At the r2SCAN ΔSCF on HSE06 geometries level, a Si atom (bonded to 1 H at 1.78 Å and 4 C at 1.89 to 1.95 Å; bonded to the added H; 6.8 Å into the 4H-SiC from the interface) at interstitial H (charge -1; 6.8 Å into the 4H-SiC from the interface) in a stack of (11-20) 4H-SiC with a nitrided SiO<sub>2</sub> dielectric (remark: atoms' shifts narrowly missed their lab check; one small model of the interface; the frozen core made Si's shifts 12% too large in test molecules) shows an E<sub>B</sub>(Si 2p) − ⟨E<sub>B</sub>⟩(Si 2p inside defect-free 4H-SiC) of -0.54 eV.
According to HSE06 ΔSCF, a Si atom (bonded to 1 O at 1.64 Å, 1 N at 1.71 Å and 2 Si at 2.29 to 2.34 Å; bonded to the added N; 2.5 Å into the Si from the interface) at a regular Si-Si bond with added NH (charge 0; 1.2 Å into the Si from the interface) in a stack of model 3 of the SiO<sub>2</sub>/Si(001) interface (remark: atoms' shifts narrowly missed their lab check; one small model of the interface; the frozen core made Si's shifts 12% too large in test molecules) has a Si 2p core-level shift (CLS) referenced to the same atom in the defect-free cell of 0.46 eV.